Simulation summary

Within PBEsol, Y<sub>2</sub>Sc<sub>3</sub>N<sub>5</sub> (Immm, no. 71) is found to have a lowest optical phonon at the zone centre (negative if imaginary) of 95.67 cm⁻¹.

In<sub>3</sub>AuSn (Cm, no. 8) was studied in MACE-MPA-0 (machine-learned potential), where its lowest optical phonon at the zone centre (negative if imaginary) equals 13.61 cm⁻¹.

Hf<sub>2</sub>SSe<sub>3</sub> (Pm, no. 6) was studied in MACE-MPA-0+D3(BJ) (machine-learned potential), where its lowest optical phonon at the zone centre (negative if imaginary) equals 54.19 cm⁻¹.

AuCu<sub>3</sub>Sn<sub>4</sub> (C2/m, no. 12) was studied in PET-OMat-S (machine-learned potential), where its lowest optical phonon at the zone centre (negative if imaginary) equals 51.46 cm⁻¹.

TaVH (Cm, no. 8) was studied in MACE-MPA-0 (machine-learned potential), where its lowest optical phonon at the zone centre (negative if imaginary) equals 170.6 cm⁻¹.

Ta<sub>2</sub>NbCN<sub>2</sub> (Amm2, no. 38) was studied in PBE, where its lowest optical phonon at the zone centre (negative if imaginary) equals 163.2 cm⁻¹.

Within PBEsol, Ga<sub>2</sub>Al<sub>2</sub>GeO<sub>8</sub> (C2/m, no. 12) is found to have a lowest optical phonon at the zone centre (negative if imaginary) of 108.6 cm⁻¹.

BiSb3Se2Te4 (Cm) was studied in PBE, where its lowest optical phonon at the zone centre (negative if imaginary) equals 33.64 cm⁻¹.

Mg<sub>2</sub>AuCd (Fm-3m, no. 225) was studied in MACE-MPA-0 (machine-learned potential), where its lowest optical phonon at the zone centre (negative if imaginary) equals 59.93 cm⁻¹.

MnFeAl2Sn2 (P-4m2) was studied in PET-OMat-S (machine-learned potential), where its lowest optical phonon at the zone centre (negative if imaginary) equals 91.11 cm⁻¹.

Zr<sub>2</sub>VN<sub>3</sub> (P-3m1, no. 164) was studied in PBEsol (remark: doubtful), where its lowest optical phonon at the zone centre (negative if imaginary) equals 150.7 cm⁻¹.

VNbC<sub>2</sub> (P-6m2, no. 187) was studied in PET-OMat-S (machine-learned potential), where its lowest optical phonon at the zone centre (negative if imaginary) equals 197.0 cm⁻¹.

Within MACE-MPA-0 (machine-learned potential), TiNbSi<sub>4</sub> (Amm2, no. 38) is found to have a lowest optical phonon at the zone centre (negative if imaginary) of 123.9 cm⁻¹.

Within SevenNet-0 (machine-learned potential), Nb2Cr2CN (P4mm) is found to have a lowest optical phonon at the zone centre (negative if imaginary) of 98.88 cm⁻¹.

Within SevenNet-0+D3(BJ) (machine-learned potential), Sc<sub>3</sub>In<sub>2</sub>AlN<sub>6</sub> (C2/m, no. 12) is found to have a lowest optical phonon at the zone centre (negative if imaginary) of 106.2 cm⁻¹.

Within PBE, PdNiGe (Amm2, no. 38) is found to have a lowest optical phonon at the zone centre (negative if imaginary) of 74.52 cm⁻¹.